Calculated properties

Calculations on the (100) surface of NaMnSb in P4/nmm (6.5 Å film) with PBEsol (remark: not the ground state) yield a surface energy σ of 0.5 J m-2.
With PBE, we obtain for a (110) slab of zinc-blende aluminum phosphide in F$\bar{4}$3m, no. 216 (7.7 Å film) (remark: doubtful: it includes the strain energy of another functional's geometry) a surface energy σ of 0.9 J m-2.
With PBEsol, we obtain for a neutral W vacancy defect (Vac$_{W}$) in a sheet of tungsten disulfide (36-atom cell) an IP of 5.6 eV.
With PBE, we obtain for Cs$_3$KAg$_2$SbBi in Pm, no. 6 an average volume per atom of 43 A^3/atom.
Calculations on a two-dimensional (2D) nanosheet of orthorhombic TaCrTe4 in No. 31 (2-layer) with rev-vdW-DF2 yield an electronic DOS in a window of about ±0.2 eV centered on the Fermi energy of 0.327 states/eV per atom, a spin polarization near E$_F$ of -30.94 % and a maximum atom-resolved spin moment of 2.686 μ_B.
Calculations on FeCo$_2$ in P$\bar{6}$m2, no. 187 with rev-vdW-DF2 yield a magnetic moment of 1.4 μB per atom.
Calculations on a neutral Si vacancy (site 2 of 2) in HfZrSi2O8 in I-4m2 (36-atom cell) with PBE (remark: doubtful) yield a maximum atom-resolved spin moment of 0.503 μ_B.
With PBE+D3(BJ), we obtain for a neutral Sr-on-Al antisite (5-fold site) in SrGa2Al2 in Imm2 (25-atom cell, from the pure elements) (remark: doubtful: it includes the strain energy of another functional's geometry) an E$_{form}$ of 1.9 eV.
With PBEsol, we obtain for TiVRuC in P-3m1 a compression modulus of 247 GPa.
With PBEsol, we obtain for La$_4$Pt$_4$BiSb$_3$ in P$\bar{4}$3m, no. 215 a D$_{calc}$ of 10.13 g/cm³, an average nearest-neighbor distance ⟨d$_{NN}$⟩ of 2.924 angstrom, a unit cell dimension a of 6.790 angstrom, an average bond length from Bi to its 4 closest atoms of 2.989 angstrom and an average bond length from Sb to its 4 closest atoms of 2.924 angstrom.
Calculations on a (10$\bar{1}$0) slab of VTaC$_2$ in R$\bar{3}$m, no. 166 (4.4 Å film) with LDA yield a surface energy σ of 4.1 J m-2.
When undoped TiO2 (phase not stated) is measured, the band gap is 3.0 eV (298 K). With r2SCAN+D3(BJ)-ATM, we obtain for a F atom occupying an O lattice site (F$_{O}$) in titanium dioxide in P3$_1$21, no. 152 (1 in 18) a calculated width of the largest electronic gap close to E$_F$ of 3.791 eV and a calculated electronic gap between occupied and empty levels of 0.086 eV.